{"compound": "alpha-quartz SiO2", "space_group": "P3221", "system": "P on Si's site next to interstitial H, charge 0, atom: O with 1 Si at 1.61 Å and 1 P at 1.67 Å, 1.7 Å from the defect", "method": "r2SCAN", "ground-state partial charge on oxygen from Bader analysis [e]": -1.57, "O Bader charge variation ΔQ with respect to the perfect lattice [e]": 0.05}
{"compound": "α-Al2O3", "space_group": "R-3c", "system": "interstitial Ir, charge -1", "method": "r2SCAN", "net atomic charge from Bader analysis for one O atom 1.0 Å from the center of the defect [e]": -1.44, "net atomic charge from Bader analysis for one Al atom 1.8 Å from the center of the defect [e]": 2.44, "Al Bader charge (mean of 2 atoms, 2.1 Å from defect centre) [e]": 2.48, "net atomic charge from Bader analysis for one Al atom 2.5 Å from the center of the defect [e]": 2.43, "net atomic charge from Bader analysis for one O atom 2.6 Å from the center of the defect [e]": -1.68, "O Bader charge (mean of 2 atoms, 2.7 Å from defect centre) [e]": -1.67}
{"compound": "a-Si3N4 surface at coverages of 4.3 nm⁻² for NH2 and 4.3 nm⁻² for NH", "system": "O atom (bonded to 2 O) of intact adsorbed O3, coverage 0.86 per nm²", "method": "r²SCAN on r²SCAN+rVV10 geometries", "remark": "one small patch, and a learned potential made the glass; the surface is metastable, as it has a lower form; at best metastable, as a reacted form is lower", "initial-state Bader charge of O (no core hole) [e]": -0.09}
{"compound": "bare TiN(100)", "system": "O atom (bonded to H and C, and to Ti of the surface) of intact adsorbed MeOH, coverage 0.86 per nm²", "method": "r²SCAN on r²SCAN+rVV10 geometries", "initial-state Bader charge of O (no core hole) [e]": -1.22, "O Bader charge (core-hole state, incl. hole charge) [e]": -0.92, "change in adsorbate Bader electron population from the ground state to the core-hole state (overestimates electron transfer)": 0.72}
{"compound": "amorphous HfO2 with 6.7 OH per nm²", "system": "surface O atom (bonded to 2 Hf, and to B of the adsorbate; 1.6 Å below the adsorbate-free surface's top heavy atom) beside intact adsorbed BCl3, coverage 0.84 per nm²", "method": "r²SCAN on r²SCAN+rVV10 geometries", "remark": "one small patch, and a learned potential made the glass; a bond of the surface opens", "initial-state Bader charge of O (no core hole) [e]": -1.50, "O Bader charge (core-hole state, incl. hole charge) [e]": -0.89}
{"compound": "bare C54-TiSi2(001)", "system": "O atom (bonded to H and O) of intact adsorbed H2O2, coverage 0.64 per nm²", "method": "r²SCAN on r²SCAN+rVV10 geometries", "remark": "the thin slab distorts; the surface is metastable, as it has a lower form; at best metastable, as a reacted form is lower", "initial-state Bader charge of O (no core hole) [e]": -0.61, "O Bader charge (core-hole state, incl. hole charge) [e]": -0.59, "change in adsorbate Bader electron population from the ground state to the core-hole state (overestimates electron transfer)": 1.02}
{"compound": "InGaZnO4 (IGZO)", "space_group": "P2/m", "system": "N-vacancy pair (N_O–V_In), Ga and Zn ordered in rows, charge +2, on the In site with 6 O at 2.15 to 2.21 Å and the O site with 1 Ga at 1.94 Å and 3 In at 2.21 to 2.23 Å", "method": "r2SCAN", "net atomic charge from Bader analysis for one O atom 3.8 Å from the center of the defect [e]": -1.30, "net atomic charge from Bader analysis for one Zn atom 4.0 Å from the center of the defect [e]": 1.31, "net atomic charge from Bader analysis for one O atom 4.8 Å from the center of the defect [e]": -1.30}
{"compound": "Ti5Si3 (pentatitanium trisilicide)", "space_group": "P63/mcm", "system": "interstitial O (O_i), most stable site, O next to 6 Ti", "method": "r2SCAN", "net Bader charge of oxygen [e]": -1.42, "volume of the O atom's Bader basin [Å³]": 10.6}
{"compound": "rutile TiO2", "space_group": "P42/mnm", "system": "Mg on Ti's site, charge -2, atom: O with 2 Ti at 1.87 to 1.88 Å and 1 Mg at 2.04 Å, 2.0 Å from the defect", "method": "r2SCAN", "ground-state partial charge on oxygen from Bader analysis [e]": -1.19, "O Bader charge variation ΔQ with respect to the perfect lattice [e]": -0.02}
{"compound": "bare MgO(100)", "system": "surface O atom (bonded to 5 Mg, and to O of the adsorbate; 0.1 Å below the adsorbate-free surface's top heavy atom) beside adsorbed atomic O, coverage 0.71 per nm²", "method": "r²SCAN on r²SCAN+rVV10 geometries", "remark": "less sure, as electrons probably drifted into a level that the hole pulls down", "O Bader charge (core-hole state, incl. hole charge) [e]": -0.57}
{"compound": "hydroxylated wurtzite ZnO(0001), with 5.6 bridging OH per nm²", "system": "surface O atom (bonded to H and 2 Zn; accepting an H bond from O; 0.2 Å above the adsorbate-free surface's top heavy atom) beside reacted EtSH (split into C2H5S (on Zn) and H (on O)), coverage 0.92 per nm²", "method": "r²SCAN on r²SCAN+rVV10 geometries", "remark": "the slab has an unscreened polarization field; other products may be lower", "initial-state Bader charge of O (no core hole) [e]": -1.28, "O Bader charge (core-hole state, incl. hole charge) [e]": -0.82}
{"compound": "monoclinic HfO2(001) sandwiched between TaN(001) electrodes", "system": "O atom (bonded to 2 Hf at 1.93 to 2.15 Å and 1 Ta at 2.11 Å; 2.0 Å into the monoclinic HfO2(001) from the electrode's outer plane) in a stack", "method": "r2SCAN", "remark": "one small model of the interface; the stack has a lower, rebuilt form", "ground-state atoms-in-molecules (AIM) charge on O [e]": -1.33, "electron accumulation on the atom upon its core ionization, counted over bands within approx. 1 eV of the Fermi level": 0.00}
{"compound": "clean GaAs(110)", "system": "O atom (in O2; bonded to O, and to As and Ga of the surface) of reacted O3 (split into O2 (on As and Ga) and O (on Ga)), coverage 0.74 per nm²", "method": "r²SCAN on r²SCAN+rVV10 geometries", "remark": "other products may be lower; less sure, as electrons probably drifted into a level that the hole pulls down", "O Bader charge (core-hole state, incl. hole charge) [e]": -0.46, "change in adsorbate Bader electron population from the ground state to the core-hole state (overestimates electron transfer)": 0.69}
{"compound": "monoclinic zirconia", "space_group": "P21/c", "system": "Cl-F pair (Cl_O–F_O), charge +2, on the O site with 3 Zr at 2.05 to 2.16 Å", "method": "r2SCAN", "net atomic charge from Bader analysis for one O atom 3.3 Å from the center of the defect [e]": -1.36, "net atomic charge from Bader analysis for one O atom 3.4 Å from the center of the defect [e]": -1.33, "O Bader charge (mean of 2 atoms, 3.5 Å from defect centre) [e]": -1.29, "net atomic charge from Bader analysis for one O atom 3.7 Å from the center of the defect [e]": -1.29, "net atomic charge from Bader analysis for one O atom 3.9 Å from the center of the defect [e]": -1.35, "net atomic charge from Bader analysis for one Zr atom 3.9 Å from the center of the defect [e]": 2.64}
{"compound": "Mo(110)-(2×1) with 0.5 ML of O in threefold hollow sites", "system": "surface O atom (bonded to 3 Mo, and to Hf of the adsorbate; 0.2 Å above the adsorbate-free surface's top heavy atom; one of 2 alike) beside reacted HfCp2Me2 (split into C11H13Hf (on O) and CH3 (on Mo)), coverage 0.89 per nm²", "method": "r²SCAN on r²SCAN+rVV10 geometries", "remark": "other products may be lower", "initial-state Bader charge of O (no core hole) [e]": -1.21, "O Bader charge (core-hole state, incl. hole charge) [e]": -0.81, "CLS_max − CLS_min for O 1s over like atoms (initial state) [eV]": 0.07}
{"compound": "unpassivated silicon (100) in the p(2×2) tilted-dimer structure", "system": "O atom (bonded to H and C) of intact adsorbed acetic acid, coverage 0.85 per nm²", "method": "r²SCAN on r²SCAN+rVV10 geometries", "initial-state Bader charge of O (no core hole) [e]": -1.19, "O Bader charge (core-hole state, incl. hole charge) [e]": -0.77, "change in adsorbate Bader electron population from the ground state to the core-hole state (overestimates electron transfer)": 0.38}